Simulation summary

- TaV2CN2 (space group No. 8): PBEsol+DMFT largest local d moment surviving at long times in the paramagnet 0.225 Bohr magnetons, largest unscreened (instantaneous) d-shell local moment 1.705 Bohr magnetons, ratio of the quasiparticle effective mass to the band mass 1.235